First-principles data

formula & space group & system & functional & remark & result \\
\hline
anatase TiO₂ (I41/amd) with Ta at 6.25% of the Ti positions and a dopant density of 1.8 × 10²¹ /cm³ & - & periodic charge-neutral doping, pristine r2SCAN lattice constants & DFT-r2SCAN & the same calculation in HSE06 missed its lab check & relative change in optical effective mass due to spin-orbit coupling for the undoped host with rigid bands at the same electron density 0.0 % \\
N-terminated ε-TaN(101̄1) with one Ta atom 0.6 Å below the surface replaced by Pt & - & - & BEEF-vdW on rescaled rev-vdW-DF2 geometries & the same calculation in rev-vdW-DF2 missed its lab check on pure metals & substitution energy E_sub (Pt on the Ta site, elemental solid reference states) 1.57 eV \\
hydroxylated monoclinic ZrO2(-111), with 4.5 bridging OH per nm² & - & C atom (bonded to 3 H and N; C-N 1.45 Å; one of 9 alike) of intact adsorbed Ta(NMe2)5, coverage 0.75 per nm² & PBEsol ΔSCF on r2SCAN+rVV10 geometries & its lab check passed, but had no case like this; at best metastable, as a reacted form is lower; a bond of the surface opens & BE(C 1s) relative to E_vac of the surface prior to adsorption (single-line experimental calibration) 289.57 eV \\
Mo3Si & Pm-3n & Ge migration by the vacancy mechanism, on Mo's site, paired with a vacancy of Mo & DFT-r2SCAN & - & Bader charge on Ge at the saddle point -0.44 e; magnetic moment of Ge at the transition state 0 μ_B; relaxation volume at the saddle point -2.6 Å³; nearest germanium-molybdenum distance at the transition state 2.44 Å; nearest germanium-silicon distance at the transition state 2.55 Å \\